Simulation summary

[hybrid DFT (HSE06)] InPt2Mg in I4/mmm, No. 139, +3% biaxial strain in the (001) plane: density of states within about 0.2 eV of the Fermi energy = 0.381 states/eV per atom, average Fermi velocity = 7.801 10⁵ m/s, E_strain = 15.08 meV atom⁻¹, average in-plane stress (tensile positive) = 4.232 GPa